DFT results

At the r2SCAN meta-GGA level, rhombohedral zinc germanium dinitride (ZnGeN2) (space group R-3m) ((10-10) biaxial strain, ε = +1.5%) shows an electron effective mass of 0.32 m_e.
According to DFT (PBEsol), tetragonal Lu2ScAlO6 (space group P4/mmm) has an electron effective mass of 0.46 m_e.
According to r2SCAN meta-GGA, tetragonal PbSn4S2Te3 (space group I4mm) (remark: doubtful: the gap is so narrow that the bands may be inverted) has an electron effective mass of 0.23 m_e.
According to DFT (PBE), trigonal ScInAlN3 (space group P3m1) has an electron effective mass of 0.54 m_e.
According to DFT (PBEsol), RbCsPtI6 (space group F-43m) has an electron effective mass of 0.30 m_e.
According to DFT-LDA, InScO3 (space group P63/mmc) has an electron effective mass of 0.30 m_e.
According to DFT (PBE), tetragonal KYAlTaO6 (space group P4mm) (remark: doubtful) has an electron effective mass of 0.42 m_e.
According to r2SCAN meta-GGA, NaBiTi2O6 (space group P4mm) (+0.5% biaxial strain in the (001) plane) (remark: doubtful) has an electron effective mass of 0.86 m_e.
According to RPBE, tetragonal ordered GeZr0.5Ti0.5O3 (space group I4mm) has an electron effective mass of 0.44 m_e.
At the DFT-LDA level, hexagonal ordered W0.5Mo0.5Se2 (space group P-6m2) shows an electron effective mass of 0.53 m_e.
At the WC level, 6H-carborundum (space group P63mc) ((0001) biaxial strain, ε = +1.5%) shows an electron effective mass of 0.45 m_e. When unstrained SiC (6H, P63mc) is measured, the electron mass is 0.61 m_e.
At the r2SCAN meta-GGA level, a sheet of ordered GaSe0.25S0.75 (uniaxial strain of -0.8% in the sheet plane, transverse to the shortest primitive vector) shows an electron effective mass of 0.26 m_e.
According to r2SCAN+rVV10, trigonal GeBi2Sb2Se7 (space group P-3m1) (remark: doubtful: the gap is so narrow that the bands may be inverted) has an electron effective mass of 0.14 m_e.
At the DFT (PBE) level, LiBiO3 (space group R3c) shows an electron effective mass of 0.49 m_e.
At the DFT (PBE) level, cubic ordered SrZr0.5Hf0.5O3 (space group Fm-3m) shows an electron effective mass of 0.48 m_e.
At the DFT (PBEsol) level, trigonal InGa4AlAs6 (space group P3m1) (uniaxial strain ε = -1.5% along [0001]) (remark: doubtful: the gap is so narrow that the bands may be inverted) shows an electron effective mass of 0.14 m_e.
According to DFT (PBEsol), LiNbO3-type zinc metagermanate (space group R3c) ((0001) biaxial strain, ε = +2%) has an electron effective mass of 0.20 m_e.
At the PW91 level, GaAl3O6 (space group Cm) shows an electron effective mass of 0.34 m_e.
According to SCAN, MgMnO2 (space group Cm) (remark: not the ground state) has an electron effective mass of 0.28 m_e.
At the PBE+D3(BJ) level, In3GaSe2S2 (space group P3m1) (-2.4% biaxial strain in the (0001) plane) shows an electron effective mass of 0.14 m_e.
At the WC level, Sc2AlN3 (space group P-3m1) shows an electron effective mass of 0.31 m_e.
At the r2SCAN+rVV10 level, orthorhombic Pb2BiNbO6 (space group Pmm2) shows an electron effective mass of 0.54 m_e.
At the vdW-DF-cx level, tetragonal Sr2ZrSnO6 (space group I4/m) ((001) biaxial strain, ε = +0.75%) shows an electron effective mass of 0.49 m_e.
At the rSCAN level, hexagonal TiSiC2 (space group P63mc) shows an electron effective mass of 0.38 m_e.